{"compound": "Si(110) with a monolayer of H (one on each outermost Si atom)", "system": "etch step (*Si)(*SiH)SiF2 → the surface without it + SiF2(g) (SiF2 leaving; once the site has reacted with 1 HF), lateral cell size: 1.25 nm²", "method": "HSE06-D3(BJ)//r²SCAN+rVV10", "remark": "r2SCAN+rVV10 missed its lab check on barriers", "kinetic barrier [eV]": 2.20, "backward activation energy E_a,b (adsorbed products as reference) [eV]": 0.57}
{"compound": "NH2/NH-terminated β-Si3N4(0001) (6.0 NH2/nm², 6.0 NH/nm²)", "system": "etch step (*N)2(*NH)SiH + HF(g) → (*N)2(*NH)SiF + H2(g) (HF replacing H), lateral cell size: 1.50 nm²", "method": "RPBE//r²SCAN+rVV10", "remark": "r2SCAN+rVV10 missed its lab check on barriers", "E(TS) − E(adsorbed reactants) [eV]": 1.58, "barrier height relative to the separated reactants [eV]": 1.33, "backward activation energy E_a,b (adsorbed products as reference) [eV]": 2.59}